Calculated properties

Calculations on Mo1 Re1 Se4 [P-6m2, no. 187] with DFT-r2SCAN yield a density of states within about 0.2 eV of the Fermi level of 0.596 states/eV per atom.